DFT (PBEsol) run on KLaMoO4 (P4/nmm), In substituting for Mo, 1 in 4 finished: lattice parameter a = 3.947 angstrom, c = 13.39 angstrom, ⟨d_NN⟩ (dopant site, 6-fold coordination) = 2.227 angstrom, volumetric strain based on volume per atom = 2.734 %
PET-MAD-S 1.6 (machine-learned potential) run on Ta6C2N (P312, trigonal), neutral C vacancy defect (Vac_C) (site 2 of 2), 27-atom cell, from the pure elements finished: E_form = 2.52 eV
DFT (PBEsol) run on Cu2AlSn (P-6m2, hexagonal), neutral Cu-on-Al antisite defect (Cu_Al), 32-atom cell finished: mean radial shift ⟨Δr⟩ of the defect's first neighbours (negative if inward) = -0.002 angstrom, displacement d_max of the most displaced host atom = 0.023 angstrom
PET-OMat-S+D3(BJ) (machine-learned potential) run on InGa3Se4 (Cm) (remark: without LO-TO splitting) finished: highest optical phonon frequency at Γ = 285 1/cm